Q: What does r²SCAN give for Zn at the Σ9 symmetric tilt boundary with GB plane (221) and tilt axis [1-10] in bcc Mo (one segregated atom for every 0.89 nm² of boundary) (remark: only its sign was checked against measurements)?
A: The Rice-Wang change in the work of separation per solute atom (negative if embrittling) (solute at its most stable site on either fracture surface) is -0.58 eV and the change in the work of separation per area (solute at its most stable site on either fracture surface) is -0.10 J/m².

Task: estimate the RPBE result for molybdenum impurity at the CSL Σ9 (221)[1-10] symmetric tilt boundary in fcc copper (one segregated atom for every 0.77 nm² of boundary) (remark: only its sign in r2SCAN was checked against measurements).
Answer: Rice-Wang change in the work of separation per solute atom (negative if embrittling) (solute at its most stable site on either fracture surface) -0.07 eV

Q: What does r²SCAN give for W at the Σ13 (31-40)[0001] symmetric tilt grain boundary in hcp Ru (one solute atom per 0.83 nm²) (remark: only its sign was checked against measurements; the host has moments that may be an artifact)?
A: The Rice-Wang change in the work of separation per solute atom (negative if embrittling) (solute left where the cleavage finds it) is 0.55 eV and the change in the work of separation per area (solute left where the cleavage finds it) is 0.11 J/m².

Q: What does RPBE give for interfacial Al in the Ir(111)/Ta-TaN(0001) coincidence interface (Ta-terminated TaN, WC structure type) (1 solute per 1.02 nm², 16:13 surface unit cell match, twist angle 13.9°, TaN strain 2.7% and 2.7%) (remark: the same calculation in r2SCAN missed its lab check; an idealized interface, with no sites tried inside the TaN; the conductor would break within itself first)?
A: The Rice-Wang change in the work of separation per solute atom (negative if embrittling) (solute on the Ir fracture surface) is -0.34 eV.